DFT results

| compound | symmetry | functional | direct optical absorption onset E_onset at 1 μm⁻¹ [eV] | theoretical absorption onset energy minus bandgap [eV] | direct optical absorption onset E_onset at 10 μm⁻¹ [eV] | direct contribution to the absorption coefficient at 589 nm [per μm] | photovoltaic efficiency limit of a 0.5 μm film from direct optical transitions [%] |
|---|---|---|---|---|---|---|---|
| Ca₂BeGe₂O₇ | P4̄2₁m | r²SCAN shifted to the HSE06 gap | 5.77 | 0.15 | 6.46 | 0.00 | 0.0 |
| C₂H₄AgN₃S₂ | P2₁/c | r²SCAN+rVV10 shifted to the HSE06 gap | 3.80 | 0.06 | 4.60 | 0.00 | 0.3 |